{"compound": "MgZnO₂", "space_group": "P3m1", "method": "PBEsol+D3(BJ)", "remark": "doubtful: it includes the strain energy of another functional's geometry", "total energy with respect to the Pna21 structure [meV/atom]": 1.84}
{"compound": "cubic CdTiO₃", "method": "MACE-MPA-0 (machine-learned potential)", "total energy with respect to the Pna21 structure [meV/atom]": 149.0}